Calculated properties

r²SCAN run on tetragonal AlBaCu2S4 (space group #121) (remark: doubtful) finished: electron-phonon resistivity at 300 K = 128.8 μΩ·cm